According to r2SCAN, a Pb_Li center (site 2 of 2) in HfCaLi2F8 [I-4] (1 out of 4) (remark: doubtful: the cell isn't fully relaxed) has a net spin moment of the cell of 1 μB and a largest spin moment on one atom of 0.193 μB.

At the PBEsol level, Co2CsS2 [I4/mmm] shows a volume of 18.7 Å³ per atom.

According to r2SCAN+rVV10, a Na_Ta center (site 1 of 2) in 6R-tantalum diselenide (1 out of 8) has a substitution energy of 1.88 eV.

According to r2SCAN, ordered Sn0.25Ge0.5Si0.25Se2 [P2] (remark: doubtful) has a hole mass (harmonic mean over directions) of 0.539 m_e.

At the r2SCAN level, a V_Mg^× center (site 2 of 4) in Zn4YMg8 [C2/m] (supercell of 52 atoms) shows a density of states within about 0.4 eV of the Fermi level of 0.335 states/eV per atom.

According to HSE12, the (11-20) surface plane of NiCo4Fe [P3m1] (6.1-Å-thick slab) (remark: doubtful: the run may have ended in a false, metastable or unconverged electronic or spin state) has a largest spin moment on one atom of 3.381 μB.

According to HSE06, the (101) surface plane of beta-silver cadmium iodide [I-42m] (11.3-Å-thick slab) has a computed band gap of 3.31 eV.

At the vdW-DF-C09 level, the (100) surface plane of InAuPd4 [C2/m] (8.4-Å-thick slab) shows a density of states within about 0.2 eV of the Fermi level of 0.658 states/eV per atom.

At the SOGGA level, an As_Se center (site 2 of 3) in ordered CuTe0.5Se1.5 [Cc] (1 out of 18) shows a computed widest gap near the Fermi level of 0.271 eV and a computed gap between filled and empty levels of 0.000 eV.

According to OFR2, InAgAu [I4mm] (remark: doubtful: it includes the strain energy of another functional's geometry) has an energy of formation of -0.06 eV per atom.

At the r2SCAN level, a Pt_Pd center in L12 Pd3Ti [Pm-3m] (x_Pt = 8.33%) shows a lattice constant a of 3.895 Å, a mean distance from the doped site to its 12 nearest neighbours of 2.753 Å and a change in volume per atom of 0.183 %.

At the PBEsol level, ZrSc4N5 [Immm] (remark: without LO-TO splitting) shows a top optical phonon of 568 cm⁻¹.